DFT results

When orthorhombic CaPtO2(OH)2 (Fdd2) (spin-restricted) is calculated with r2SCAN+rVV10, the heat of formation is -1.50 eV atom⁻¹. We ran HSE06 on Cu2HgSnTe4 (I-42m) and found that its calculated band gap is 0.36 eV. We ran PBE on CsFeHgAs (P4/nmm) and found that its mean atomic volume is 28.9 Å³/atom. We ran HSE06 on elpasolite Cs2NaLuBr6 (Fm-3m) and found that its magnetic moment per atom is 0.00 μ_B/atom.